DFT results

Tl2CrBr4 (I4/mmm) by r2SCAN+U+rVV10 -> theoretical band-gap energy 0.00 eV
Ga23O27N5 (P1) by HSE06 hybrid DFT -> theoretical band-gap energy 2.37 eV